## unsupported (-111) nanosheet comprising 6 cationic layers of m-Hf$_{0.5}$Zr$_{0.5}$O$_{2}$ (P21/c), Hf and Zr in alternate planes, bare, doped with 1 Y for Hf and 1 interstitial H per 44 Å² cell, dopants in the second cation layer
r2SCAN on r2SCAN+rVV10 geometries results
remark: not checked against measurements
solution energy (taking up bixbyite Y2O3 and H2O and giving off monoclinic HfO2): 0.138 eV per Y
change on doping in the vacuum-level step (face near the dopants minus far face): 0.08 eV